Q: What does PBE give for an O-for-N substitution (ON) (site 1 of 3) in rhombohedral Sc$_{2}$Lu$_{3}$N$_{5}$ (No. 166) (dopant: O, 20%)?
A: The unit-cell parameter a is 3.292 angstrom, the length of lattice vector c is 40.20 angstrom, the avg. dopant–NN distance (6 neighbors) is 2.400 angstrom and the ΔV/V (per-atom volumes) is -0.709 %.

Task: estimate the PBE+D3(BJ) result for an As-for-S substitution (AsS) (site 4 of 4) in orthorhombic ReMo$_{3}$S$_{8}$ (No. 25) (1/16 substitution).
Answer: unit-cell parameter a 3.161 angstrom, cell length b 11.83 angstrom, length of lattice vector c 5.461 angstrom, avg. dopant–NN distance (3 neighbors) 2.538 angstrom and ΔV/V (per-atom volumes) -0.784 %